Calculated properties

Q: What does r2SCAN+rVV10 give for an O atom (in ClMoO2; bonded to Mo, and to 2 W of the surface) of the adsorbed product of the step MoO2Cl2 → MoO2Cl* + Cl* on bare W(110) (coverage 0.88 per nm²) (remark: the product may have lower forms)?
A: The d_O-Mo is 1.95 angstrom, the shortest adsorbate–surface O–W distance is 2.04 angstrom, the distance from O to the farthest surface W atom bonded to it is 2.19 angstrom and the height relative to the topmost heavy atom of the surface before adsorption is 1.6 angstrom.

Task: estimate the r2SCAN+rVV10 result for an O atom (in Cl3MoO; bonded to Mo, and to Al of the surface) of reacted MoOCl4 (split into Cl3MoO (on Al and Ni) and Cl (on Al and Ni)) on bare NiAl(110) (coverage 1.08 per nm²) (remark: other products may be lower).
Answer: d_O-Mo 1.78 angstrom, adsorbate–surface O–Al bond length 1.90 angstrom and height relative to the topmost heavy atom of the surface before adsorption 2.0 angstrom

Task: estimate the r2SCAN+rVV10 result for an O atom (in ClMoO2; bonded to Mo, and to Si of the surface) of reacted MoO2Cl2 (split into ClMoO2 (on Ge and Si) and Cl (on Si)) on clean, dimerized Si0.5Ge0.5(100) with p(2x2) dimer buckling (coverage 0.82 × 10¹⁴ cm⁻²) (remark: one random arrangement of the alloy; other products may be lower).
Answer: d_O-Mo 1.90 angstrom, adsorbate–surface O–Si bond length 1.68 angstrom and height relative to the topmost heavy atom of the surface before adsorption 1.0 angstrom

Q: What does r2SCAN+rVV10 give for an O atom (in ClMoO2; bonded to Mo, and to Hf of the surface; one of 2 alike) of the adsorbed product of the step O-H* + MoO2Cl2 → O-MoO2Cl* + HCl on hydroxylated monoclinic HfO2(-111) surface (2.3 terminal OH/nm², 2.3 bridging OH/nm²) (coverage 0.76 × 10¹⁴ cm⁻²) (remark: the product may have lower forms)?
A: The d_O-Mo is 1.77 angstrom, the adsorbate–surface O–Hf bond length is 2.17 angstrom and the height relative to the topmost heavy atom of the surface before adsorption is 0.5 angstrom.

Q: What does r2SCAN+rVV10 give for an O atom (in ClMoO2; bonded to Mo) of the adsorbed product of the step O-H* + MoO2Cl2 → O-MoO2Cl* + HCl on hydroxylated (0001) slab of wurtzite ZnO (bridging OH: 5.6 nm⁻²) (coverage 0.92 × 10¹⁴ cm⁻²) (remark: the slab has an unscreened polarization field; the product may have lower forms)?
A: The d_O-Mo is 1.69 angstrom and the height relative to the topmost heavy atom of the surface before adsorption is 3.0 angstrom.

Q: What does r2SCAN+rVV10 give for an O atom (in ClMoO2; bonded to Mo, and to Ga of the surface; one of 2 alike) of the adsorbed product of the step MoO2Cl2 → MoO2Cl* + Cl* on clean (110) surface of GaAs (coverage 0.74 × 10¹⁴ cm⁻²) (remark: the product may have lower forms)?
A: The d_O-Mo is 1.73 angstrom, the adsorbate–surface O–Ga bond length is 2.15 angstrom and the height relative to the topmost heavy atom of the surface before adsorption is 0.9 angstrom.

Q: What does r2SCAN+rVV10 give for an O atom (bonded to Mo, and to Al and Ru of the surface) of intact adsorbed MoO2Cl2 on clean (110) surface of RuAl (coverage 1.00 × 10¹⁴ cm⁻²) (remark: partly dissociated, with a bond stretched by over 18%; at best metastable, as a reacted form is lower)?
A: The d_O-Mo is 1.95 angstrom, the adsorbate–surface O–Al bond length is 1.88 angstrom, the adsorbate–surface O–Ru bond length is 2.10 angstrom and the height relative to the topmost heavy atom of the surface before adsorption is 1.6 angstrom.

Q: What does r2SCAN+rVV10 give for an O atom (bonded to Mo; accepting an H bond from N; one of 2 alike) of intact adsorbed MoO2Cl2 on AlN(0001) with 0.75 ML NH2 and 0.25 ML NH3 together capping every top Al atom (coverage 1.00 × 10¹⁴ cm⁻²) (remark: the slab has an unscreened polarization field)?
A: The d_O-Mo is 1.69 angstrom, the H-to-acceptor distance in the hydrogen bond received from nitrogen is 2.02 angstrom and the height relative to the topmost heavy atom of the surface before adsorption is 2.2 angstrom.

Task: estimate the r2SCAN+rVV10 result for an O atom (in ClMoO2; bonded to Mo, and to Cu of the surface; one of 2 alike) of the adsorbed product of the step MoO2Cl2 → MoO2Cl* + Cl* on bare Cu(111) slab (coverage 1.14 × 10¹⁴ cm⁻²) (remark: the product may have lower forms).
Answer: d_O-Mo 1.73 angstrom, adsorbate–surface O–Cu bond length 2.08 angstrom and height relative to the topmost heavy atom of the surface before adsorption 2.2 angstrom

Q: What does r2SCAN+rVV10 give for an O atom (in ClMoO2; bonded to Mo; one of 2 alike) of the adsorbed product of the step Si-H* + MoO2Cl2 → Si-MoO2Cl* + HCl on Si(110) with a full monolayer of H, one bound to each top Si atom (coverage 0.80 × 10¹⁴ cm⁻²) (remark: the product may have lower forms)?
A: The d_O-Mo is 1.68 angstrom and the height relative to the topmost heavy atom of the surface before adsorption is 2.9 angstrom.

Task: estimate the r2SCAN+rVV10 result for an O atom (in ClMoO2; bonded to Mo) of the adsorbed product of the step MoO2Cl2 → MoO2Cl* + Cl* on bare Pd(111) slab (coverage 0.95 × 10¹⁴ cm⁻²) (remark: the product may have lower forms).
Answer: d_O-Mo 1.69 angstrom and height relative to the topmost heavy atom of the surface before adsorption 3.2 angstrom

Q: What does r2SCAN+rVV10 give for an O atom (bonded to Mo; accepting an H bond from O) of intact adsorbed MoO2Cl2 on hydroxylated (-111) face of monoclinic-phase ZrO2 bearing 4.5 bridging OH groups per square nanometer (coverage 0.75 × 10¹⁴ cm⁻²) (remark: a bond of the surface opens)?
A: The d_O-Mo is 1.70 angstrom, the H-to-acceptor distance in the hydrogen bond received from oxygen is 1.90 angstrom and the height relative to the topmost heavy atom of the surface before adsorption is 1.2 angstrom.